Calculated properties

Compound & Symmetry & Functional & Result \\
\hline
Y8Ga3Te4S & R-3m, no. 166 & r2SCAN+rVV10 & plasma frequency 1.95 eV; rms Fermi velocity 3.05 ×10⁵ m/s; resistivity times mean free path 42.2 ×10⁻¹⁶ Ω m²; lowest plasma frequency 1.65 eV; highest plasma frequency 2.09 eV; resistivity times mean free path along best axis 36.0 ×10⁻¹⁶ Ω m² \\
MnPS & P2_1/c, no. 14 & r2SCAN meta-GGA & elastic constant (C44) 57.7 GPa; elastic constant (C55) 55.9 GPa; elastic constant (C66) 96.7 GPa; elastic constant (C15) -11.0 GPa; elastic constant (C25) -12.0 GPa; elastic constant (C35) -30.9 GPa \\
Sr2Ni3GaGe4 & P-4m2 & r2SCAN meta-GGA & interband ε2 (0.5 eV) 71; interband ε2 (0.75 eV) 37; interband ε2 (1 eV) 33; interband ε2 (1.25 eV) 19; interband ε2 (1.5 eV) 14; interband ε2 (2 eV) 13 \\
Na2Cd2F7 (sodium cadmium fluoride) & Cmmm, no. 65 & r2SCAN meta-GGA & magnetisation 0.074 T; spin polarisation at Fermi level -100 % \\